First-principles data

formula	symmetry	method	result
ordered Ta$_{0.5}$Nb$_{0.5}$	Cmmm, No. 65	DFT-LDA	density of states within about 0.2 eV of the Fermi energy 1.381 states/eV per atom; average band velocity magnitude at E$_{F}$ 5.511 10⁵ m/s
Pd$_{2}$Cd$_{5}$Ag	Cmmm, No. 65	HSE06 hybrid DFT	V/N 18.4 Å^3/atom
ordered Ru$_{2}$NiAl$_{1.5}$Ga$_{1.5}$	I4/mmm, No. 139	PET-OMat-S (machine-learned potential)	V/N 13.3 Å^3/atom
YZn$_{3}$Ni$_{2}$	Cmmm, No. 65	HSE06 hybrid DFT	formation enthalpy -0.33 eV per atom